HSE06 on r2SCAN+rVV10 geometries predicts that a t-ZrO₂ (112) slab in vacuum (P42/nmc, 8 cation layers) (Miller indices referred to a 3.6 × 3.6 × 5.2 Å cell, under +3% biaxial strain, clean surfaces) (remark: not checked against measurements) has a bulk energy difference ΔE (equally strained parent crystal minus unstrained monoclinic P21/c) of 143.7 meV per cation. r2SCAN+rVV10 predicts that a t-HfO₂ (112) slab in vacuum (P42/nmc, 8 cation layers) (Miller indices referred to a 3.6 × 3.6 × 5.2 Å cell, under +3% biaxial strain, clean surfaces) (remark: not checked against measurements) has a bulk energy difference ΔE (equally strained parent crystal minus unstrained monoclinic P21/c) of 176.0 meV per cation. PBEsol on r2SCAN+rVV10 geometries predicts that a freestanding (100)-oriented Hf₀.₅Zr₀.₅O₂ thin film 6 cation layers thick, cut from the ferroelectric orthorhombic Pca2_1 phase (clean slab, biaxial strain of +3%, polar axis along c, alternating Hf/Zr layers) (remark: not checked against measurements) has a bulk energy difference ΔE (equally strained parent crystal minus unstrained monoclinic P21/c) of 141.0 meV per cation.